Simulation summary

Q: What does PBEsol give for tetragonal Br2Cl4Rb2S (I4/mmm)?
A: The static ε_r is 9.1.